| Formula | Case | Theory | Remark | Result |
|---|---|---|---|---|
| Se substituted for the threefold-coordinated N of a dangling bond backed by three Ga, near the Al2SiO5/GaN(0001) interface | 1.2 Å into the GaN from interface 2, the N face, (000-1), of GaN against Al2SiO5 | r2SCAN | one site in one model; a metastable level in HSE06; includes a wider rearrangement of the stack; the carrier is trapped on other atoms nearby; the same calculation in HSE06 missed its lab check | thermodynamic charge transition level ε(+1/0) referenced to the GaN valence band maximum 0.38 eV |
| F substituting for N near the Si3N4/GaN interfaces on both polar faces | 1.2 Å into the GaN from interface 1, the Ga face, (0001), of GaN against Si3N4 | TASK | one site in one model; the same calculation in HSE06 missed its lab check | thermodynamic charge transition level ε(+2/0) referenced to the GaN valence band maximum 2.34 eV |
| V_Ga near the interface of SiO2 on the polar faces of GaN | 3.3 Å into the GaN from interface 1, the Ga face, (0001), of GaN against SiO2, at a site bonded to 4 N | HSE06 | one site in one model; this method missed its lab check | thermodynamic charge transition level ε(0/-1) referenced to the GaN valence band maximum 1.10 eV; trap level (0/-1) below E_C of GaN 2.11 eV; 0/-1 CTL referenced to the VBM of amorphous SiO2 2.13 eV; (0/-1) charge transition level below the CBM of amorphous SiO2 5.35 eV |
| near-interface V_N–S defect in the Al2O3/GaN(0001) stack | 1.5 Å into the GaN from interface 1, the Ga face, (0001), of GaN against Al2O3 | HISS | one site in one model; one charge is only metastable; its depth differs with its charge; the same calculation in HSE06 missed its lab check | thermodynamic charge transition level ε(+1/-1) referenced to the GaN valence band maximum 4.67 eV |
| V_Ga near the HfO2/GaN(0001) interface | 3.5 Å into the GaN from interface 1, the Ga face, (0001), of GaN against HfO2, at a site bonded to 4 N | r2SCAN | one site in one model; the defect moves or rebonds away from this site; includes a wider rearrangement of the stack; the same calculation in HSE06 missed its lab check | thermodynamic charge transition level ε(+3/+2) referenced to the GaN valence band maximum 0.75 eV; thermodynamic charge transition level ε(+2/-2) referenced to the GaN valence band maximum 1.03 eV |
| gallium vacancy in the vicinity of the interface between a pseudomorphic Al0.5Ga0.5N layer and GaN(0001) | 1.0 Å into the GaN from interface 1, the Ga face, (0001), of GaN against Al0.5Ga0.5N, at a site bonded to 4 N | TASK | one site in one model; a metastable level in HSE06; the defect moves or rebonds away from this site; includes a wider rearrangement of the stack; the same calculation in HSE06 missed its lab check | thermodynamic charge transition level ε(+3/+2) referenced to the GaN valence band maximum 0.46 eV |